DFT results

Formula & Symmetry & Case & Theory & Lattice thermal conductivity along the a axis [W m-1 K-1] & LTC along the b-axis [W m-1 K-1] & Phonon thermal conductivity parallel to c [W m-1 K-1] \\
\hline
triclinic AuSc$_3$O$_6$ & P$\bar{1}$ & T = 300 K & r²SCAN & 9.1 & 8.0 & 5.8 \\